{"compound": "HfSnS3O", "space_group": "Cm", "system": "+3.6% uniaxial strain along [010]", "method": "DFT (PBEsol)", "remark": "doubtful: the gap is so narrow that the bands may be inverted", "average electron effective mass [m_e]": 0.36}
{"compound": "Ta3AlC2", "space_group": "P63/mmc", "system": "+2.4% biaxial strain in the (10-10) plane", "method": "DFT (r2SCAN)", "calculated band gap [eV]": 0.00}
{"compound": "ZnSn2S2Se", "space_group": "No. 44", "method": "PET-OMat-S (machine-learned potential)", "cell volume per atom [Å3/atom]": 28.4}
{"compound": "Mo2SSe3", "system": "two-dimensional crystal, +1.5% biaxial strain in its plane", "method": "GFN1-xTB (tight binding)", "calculated band gap [eV]": 1.06}
{"compound": "LaNiInGa", "space_group": "Cmmm", "method": "MACE-MPA-0 (machine-learned potential)", "formation energy [eV per atom]": -0.53}
{"compound": "Nb4TaN5", "space_group": "No. 12", "method": "MACE-MPA-0 (machine-learned potential)", "formation energy [eV per atom]": -0.95}
{"compound": "Sc4N3F3", "space_group": "C2", "method": "SevenNet-0 (machine-learned potential)", "lowest zone-center optical phonon frequency (negative if imaginary) [cm⁻¹]": 128.8}
{"compound": "ZnPbMgS3", "space_group": "No. 156", "method": "DFT (PBE)", "average electron effective mass [m_e]": 0.28}